{"compound": "TiSiO4", "space_group": "F-43m", "method": "PBE", "remark": "doubtful", "orientationally averaged effective hole mass (harmonic average) [m₀]": 1.642}
{"compound": "orthorhombic AgCuO", "space_group": "Cmme", "system": "pressurized to 5 GPa", "method": "HSE06", "remark": "doubtful: the step to a band edge, which was taken from another method's bands, may not hold here", "calculated minimum direct band gap [eV]": 1.147}
{"compound": "MnSb2F12", "system": "sheet, +1.5% uniaxial strain in its plane, at right angles to a shortest lattice vector, other dimensions held", "method": "r²SCAN", "average nearest-neighbour interatomic distance [Å]": 1.911, "thickness d from the bottommost to the topmost atom [Å]": 7.340, "shortest center-to-vertex distance in the Mn coordination polyhedron [Å]": 2.114, "d_max from Mn to its first coordination shell [Å]": 2.125}
{"compound": "Zn2BiBr", "space_group": "R-3m", "method": "rSCAN", "remark": "doubtful: it includes the strain energy of another functional's geometry", "formation enthalpy [eV atom⁻¹]": -0.11}
{"compound": "monoclinic In₅AlP₄As₂", "space_group": "Cm", "system": "(001) plane strained biaxially by +2%", "method": "PBE+D3(BJ)", "calculated E_g [eV]": 0.31}
{"compound": "cubic NaBaZrTaO₆", "space_group": "F4̄3m", "method": "optB88-vdW", "formation enthalpy [eV atom⁻¹]": -3.33}
{"compound": "rhombohedral Y₄AgHg₂Cd", "space_group": "R3̄m", "method": "r2SCAN+SOC", "D(E) averaged from about 0.2 eV below to about 0.2 eV above E_F [states/eV per atom]": 0.606}
{"compound": "rhombohedral PbCdSeTe", "space_group": "R3m", "system": "at the lattice parameters of PbZnSeTe", "method": "HSE06@PBE", "calculated minimum direct band gap [eV]": 0.689}
{"compound": "TiPSe₃", "system": "2D slab, at the lattice parameters of TiPS₃", "method": "PBEsol", "remark": "doubtful", "total magnetic moment per atom [μB per atom]": 0.14}
{"compound": "Mn2NCl", "space_group": "P-4m2", "method": "PW91", "D(E) averaged from about 0.2 eV below to about 0.2 eV above E_F [states/eV per atom]": 0.637, "avg. Fermi velocity v_F [10⁵ m/s]": 2.328, "spin polarization near E_F [%]": -43.69, "maximum spin magnetic moment on a single atom [Bohr magnetons]": 2.801}
{"compound": "orthorhombic Cu₂FeSiTe₄", "space_group": "Fmm2", "method": "mBJ", "total magnetic moment per atom [μB per atom]": 0.00}
{"compound": "trigonal HfSi₅C₅Sn", "space_group": "P3m1", "system": "pressurized to 10 GPa", "method": "PBEsol", "a [Å]": 3.093, "length of lattice vector c [Å]": 17.70, "volumetric mass density [g/cm³]": 5.636, "average nearest-neighbour interatomic distance [Å]": 1.936, "shortest center-to-vertex distance in the Si coordination polyhedron [Å]": 1.816, "d_max from Si to its first coordination shell [Å]": 1.898}
{"compound": "orthorhombic TiW", "space_group": "Cmmm", "system": "(010) plane strained biaxially by +1.6%", "method": "PBE+SOC", "calculated E_g [eV]": 0.00}
{"compound": "monoclinic SrVF₇", "space_group": "P2₁/m", "method": "PBE+U", "maximum spin magnetic moment on a single atom [Bohr magnetons]": 0.000}
{"compound": "trigonal Ru₂RhNi", "space_group": "P3m1", "method": "PBE", "volumetric mass density [g/cm³]": 11.39, "average nearest-neighbour interatomic distance [Å]": 2.588, "a [Å]": 2.700, "length of lattice vector c [Å]": 8.397, "average of the 12 shortest interatomic distances from the Rh site [Å]": 2.673}
{"compound": "monoclinic Ga₂Al₂GeO₈", "space_group": "C2/m", "system": "+1% [010] uniaxial strain", "method": "HSE06@PBE", "calculated minimum direct band gap [eV]": 4.867}
{"compound": "rhombohedral ordered PbS₀.₂₅Se₀.₅Te₀.₂₅", "space_group": "R3m", "method": "PBE", "formation enthalpy [eV atom⁻¹]": -0.51}
{"compound": "rhombohedral ordered Hf₀.₄Zr₀.₆O₂", "space_group": "R3̄m", "method": "MACE-MPA-0 (machine-learned potential)", "formation enthalpy [eV atom⁻¹]": -3.53}
{"compound": "monoclinic In₃PAsSb", "space_group": "Cm", "system": "(001) plane strained biaxially by +2.25%", "method": "r2SCAN+D3(BJ)", "mean atomic volume [Å^3/atom]": 29.8}
{"compound": "ReMn9Ru3B", "space_group": "P63/mmc", "method": "PBE", "mean atomic volume [Å^3/atom]": 13.8}
{"compound": "ZnSiN2", "space_group": "R3m", "method": "MACE-MPA-0+D3(BJ) (machine-learned potential)", "bulk modulus B_0 [GPa]": 178}
{"compound": "Ge3Si3N8", "space_group": "C2", "system": "+2% biaxial strain in the (010) plane, other dimensions held", "method": "LDA", "conduction-band effective mass [m₀]": 0.33}
{"compound": "tetragonal CuGaBTe₄", "space_group": "I4̄", "system": "-3% [001] uniaxial strain", "method": "PBE", "D(E) averaged from about 0.2 eV below to about 0.2 eV above E_F [states/eV per atom]": 0.418, "elastic strain energy [meV atom⁻¹]": 3.321, "uniaxial stress (+ tensile, − compressive) [GPa]": -1.253}
{"compound": "coloradoite (HgTe)", "system": "+2.4% [001] uniaxial strain", "method": "MACE-MPA-0+D3(BJ) (machine-learned potential)", "elastic strain energy [meV atom⁻¹]": 1.260, "uniaxial stress (+ tensile, − compressive) [GPa]": 0.495}